{"formula": "V5Mo4", "sg": "I4/mmm", "xc": "HSE06", "remark": "doubtful: it includes the strain energy of another functional's geometry", "formation energy [eV atom⁻¹]": -0.11}
{"formula": "Sc2N", "sg": "R-3m", "case": "(11-20) surface, 8.0 Å film", "xc": "SevenNet-0 (machine-learned potential)", "E_surf [J/m²]": 1.55}
{"formula": "MgZr3Pd12", "sg": "P4/mmm", "case": "neutral interstitial carbon atom, 32-atom cell, from the pure elements", "xc": "r²SCAN", "formation energy E_f [eV]": 2.46}
{"formula": "Sc3NO3", "sg": "P2_1/m", "case": "(010) surface, 4.7 Å film", "xc": "LDA", "valence band maximum below the vacuum level [eV]": 5.11}
{"formula": "La3Ag3In", "sg": "P-1", "case": "(010) surface, 11.2 Å film", "xc": "r²SCAN", "E_surf [J/m²]": 0.73}
{"formula": "AsS", "sg": "P2_12_12_1", "case": "selenium incorporated on the sulfur sublattice (site 1 of 2), 1 in 16", "xc": "r²SCAN+D3(BJ)", "substitution energy [eV]": 0.21}
{"formula": "Zr3Fe", "sg": "P4/mmm", "case": "cobalt incorporated on the iron sublattice, 1 in 8", "xc": "HSE12", "remark": "doubtful: the run may have ended in a false, metastable or unconverged electronic or spin state", "N(E) within ~0.4 eV of EF [states/eV per atom]": 0.701, "spin polarisation in the vicinity of the Fermi level [%]": -5.29, "total spin magnetic moment of the cell [μ_B]": 11.74, "largest atomic spin magnetic moment [μ_B]": 2.636}
{"formula": "ordered Sn0.375Ge0.5625Si0.0625", "sg": "Cm", "case": "neutral tin self-interstitial, 32-atom cell, from the pure elements", "xc": "rMS-RPBEl", "remark": "doubtful: it includes the strain energy of another functional's geometry", "formation energy E_f [eV]": 1.75}
{"formula": "ordered Mg0.5Cd1.5SnO4", "sg": "Pm", "xc": "GGA-PBEsol", "remark": "doubtful", "orientationally averaged effective hole mass (harmonic average) [mₑ]": 2.658}
{"formula": "CdGaSbSe", "sg": "R3m", "xc": "GGA-PBEsol", "stiffness matrix element C44 [GPa]": 19.48, "polycrystalline Poisson's ratio ν (Hill average)": 0.302, "polycrystalline longitudinal elastic wave velocity vl [km/s]": 3.835, "S-wave velocity of the polycrystalline material [km/s]": 2.044, "Debye temperature from elastic constants [K]": 223.0}
{"formula": "Nb2IrAl3", "case": "(10-10) film, about 9 Å thick (on the ordered crystal's own axes), with Cu for the outermost Al", "xc": "HISS", "calculated band gap Eg [eV]": 0.00}
{"formula": "Cu2Sb2S5", "sg": "C2/m", "case": "sheet, 2 layers", "xc": "mBEEF", "E_vac − EF [eV]": 6.21}
{"formula": "Cd2Hg3ZnSe6", "sg": "P3m1", "case": "neutral Se-on-Hg antisite (site 3 of 3), 36-atom cell", "xc": "r²SCAN", "avg. 1NN radial relaxation around the defect (+ outward, − inward) [angstrom]": 0.020, "largest atomic shift in the host crystal [angstrom]": 0.560}
{"formula": "Sc4Pt2AgZn", "sg": "R-3m", "xc": "GGA-PBEsol", "frequency of the lowest Γ-point optical mode (negative values denote imaginary frequencies) [cm-1]": 56.24}
{"formula": "Cs2CuNbS4", "sg": "Fddd", "xc": "HSE06", "calculated band gap Eg [eV]": 3.08}
{"formula": "Ti2CrCN2", "sg": "Immm", "xc": "GGA-PBEsol", "formation energy [eV atom⁻¹]": -1.17}